DFT results

crystal & case & theory & remark & trap depth Ec − Et (2+/0) [eV] & trap level Et − Ev (2+/0) [eV] \\
\hline
self-trapped holes (a peroxide at charge +2) in amorphous InGaZnO4 (cooled at 3 K/ps) & on atoms within a few Å of an O site at the top of the valence band, originally bonded to Zn at 1.89 Å, Zn at 1.94 Å, Zn at 1.99 Å, Zn at 2.10 Å & HSE & a learned potential made the glass; not checked against measurements, and a related check on crystals missed; one site in one model & 1.45 & 1.04 \\